| Compound | System | Theory | Shortest C–Rh bond length between adsorbate and surface [Å] | d_max(C-C) within the adsorbate [Å] | Longest intra-adsorbate Rh-C bond length [Å] |
|---|---|---|---|---|---|
| Rh(EtCp)(cod) adsorbed on Rh(211) precovered with 7.9 O per nm² | 1.78 nm² cell, cod: 1,5-cyclooctadiene | rev-vdW-DF2 | 2.21 | 1.54 | 2.33 |